Calculated properties

At the WC level, GaTlSeTe (P4mm) shows a density of states within about 0.2 eV of the Fermi level of 0.410 states/eV per atom and a mean Fermi velocity of 6.446 10⁵ m/s.